Calculated properties

1. SbO + F⁻ channel of DEA to gaseous SbOF: B2GP-PLYP-D3(BJ)//ωB97X-D3(BJ) (remark: not checked against measurements) thermochemical threshold at 0 K 1.26 eV
2. β-Si3N4 (P63/m), C on Si's site next to O on N's site, charge 0, spin 1/2, on the N site with 3 Si at a mean 1.73 Å, about Cs symmetry, nucleus: Si with 4 N at 1.73 to 1.78 Å, 2.9 Å from the atom with the most spin, mean of 2 alike: PBEsol on HSE06 geometries (remark: the isotropic part lacks core polarization) isotropic hyperfine interaction with the ²⁹Si nucleus -56.2 MHz, anisotropic HF interaction constant b for ²⁹Si (defined by A∥ = a + 2b) -3.46 MHz
3. α-cristobalite SiO2(101) with 4.9 single silanols per nm², P atom (in a molecule with no bond to the surface; bonded to 3 O and C) of intact adsorbed BuPO3H2, coverage 0.61 per nm²: PBEsol ΔSCF on r2SCAN+rVV10 geometries (remark: not checked against measurements) core-level P 2p3/2 binding-energy shift (relative to P bonded to 3 O and C in gaseous BuPO3H2) -0.07 eV
4. clean Si(001)-2×1, strained by −1.5% in its plane, reaction In (second layer) + Si (top layer) → In (top layer) + Si (second layer) (direct exchange between the top two layers; the two bonded atoms swap places directly, with no adatom or vacancy to help), 2.29 nm² cell: transition-state theory on rev-vdW-DF2//r2SCAN+rVV10 (remark: not checked against measurements; the surface rearranged as it relaxed) base-10 logarithm of the barrier-crossing rate constant in s⁻¹ at 400 °C 8.8, base-10 logarithm of the barrier-crossing rate constant in s⁻¹ at 600 °C 9.9, base-10 logarithm of the barrier-crossing rate constant in s⁻¹ at 800 °C 10.5, base-10 logarithm of the barrier-crossing rate constant in s⁻¹ at 1000 °C 11.0
5. the reaction SiFN(CH3)2* → SiN(CH3)2* + F* on Ni/Si-terminated NiSi(111): RPBE//rev-vdW-DF2 (remark: not checked against measurements; the surface itself rearranges) reaction energy with each species adsorbed separately -0.37 eV
6. cubic Si (No. 227), shear displacement of 1/2[1-10] across the (110) slip plane: HSE06 on r2SCAN geometries (remark: not checked against measurements) γ_usf with in-plane atomic positions held fixed and relaxation along the plane normal 2200 mJ/m²
7. cubic W (No. 229), He at an interstitial site, under 1 bar of He, if no compound forms: r2SCAN+rVV10 on rescaled r2SCAN geometries (remark: not checked against measurements) log₁₀ solubility of He (He/host atomic ratio) at 100 °C -93.4, log₁₀ solubility of He (He/host atomic ratio) at 400 °C -54.2, log₁₀ solubility of He (He/host atomic ratio) at 800 °C -36.0
8. Ni in place of one Mo atom 2.3 Å below the stepped Mo(321) surface: rev-vdW-DF2 signed vertical distance of Ni above the clean slab's top atoms -2.45 Å, deviation of the nickel atom from the regular lattice position 0.13 Å, shortest Ni–Mo distance 2.63 Å, QTAIM charge of Ni -0.36 e, maximum host-atom displacement 0.15 Å
9. TaB2 (P6/mmm), H migration by the interstitial mechanism, no tunneling, in the fastest direction, within the (001) plane: r2SCAN + harmonic transition-state theory (remark: not checked against measurements; the real crystal is probably full of vacancies, unlike this ideal one; most of the impurity would be trapped at vacancies, so a measured diffusivity would be lower) log₁₀ D (D in m²/s) at 100 °C -12.3, log₁₀ D (D in m²/s) at 400 °C -9.7, log₁₀ D (D in m²/s) at 800 °C -8.5, Arrhenius activation energy Ea of diffusion at 400 °C 0.43 eV, log₁₀[D₀/(m² s⁻¹)] at 400 °C -6.5
10. HCOOH* + Cl* → HCOO* + HCl* on Rh(111) predosed to 6.0 Cl per nm², 1.01 nm² cell: harmonic transition-state theory on optB88-vdW//rev-vdW-DF2 (remark: the same calculation in rev-vdW-DF2 missed its lab check on clean surfaces' barriers) log10 of the forward rate constant in s⁻¹ at 200 °C, per site at unit coverages 5.0, log10 of the forward rate constant in s⁻¹ at 300 °C, per site at unit coverages 6.3, log10 of the forward rate constant in s⁻¹ at 400 °C, per site at unit coverages 7.3, log10 of the reverse reaction rate per site in s⁻¹ at unit coverages and 300 °C 9.2
11. single Na atom on freestanding h-BN monolayer with a 21.8° tilt grain boundary of pentagon-heptagon (5-7) pairs containing B-B bonds: RPBE on r2SCAN+rVV10 geometries (remark: not checked against measurements) energy barrier for penetration through the sheet from above, measured from the landing site 5.80 eV, permeation barrier through the sheet from the lower side, relative to the adsorption site where the atom lands 5.63 eV
12. CH3CH(CH3)CH3 adsorbate on the Al/Ir-terminated IrAl(110) facet: detailed balance with unit sticking on r2SCAN+rVV10//rev-vdW-DF2 (remark: the same calculation in rev-vdW-DF2 missed its lab check on binding energies) log10 k_des(200 °C) in s⁻¹ 9.6, log10 k_des(300 °C) in s⁻¹ 10.6, log10 k_des(400 °C) in s⁻¹ 11.2
13. dual cation-doped m-Hf0.5Zr0.5O2 (P21/c) with Al on 12.5% and Ce on 6.25% of cation sites and charge-compensating vacancies on 3.12% of O sites, stress-free, one quasi-random Hf13Zr13Al4Ce2O62 cell: r²SCAN (remark: not checked against measurements) one third of the trace of the optical dielectric tensor 4.65
14. gas-phase dissociative ionization e⁻ + AlMe2 → AlMe + CH3⁺ + 2 e⁻: ωB97M-V//ωB97X-D3(BJ) (remark: not checked against measurements) thermochemical threshold at 0 K 11.50 eV
15. elementary step SiF3I* → SiF3* + I* at the Co/Si-terminated (100) surface of CoSi: r2SCAN+rVV10//rev-vdW-DF2 (remark: the same calculation in rev-vdW-DF2 missed its lab check; the slab's lower magnetic state isn't used) transition-state energy relative to the adsorbed reactant 0.23 eV, ETS − E(gas-phase reactant) -0.61 eV
16. Si dangling bond (backed by two O and one Si) with added H near the interface of SiO2 on Si(110), 1.4 Å into the amorphous SiO2 from interface 1: HISS (remark: one site in one model; shallow levels aren't counted; a lower structure may be missing) most stable charge state over the full Si bandgap 0.00 e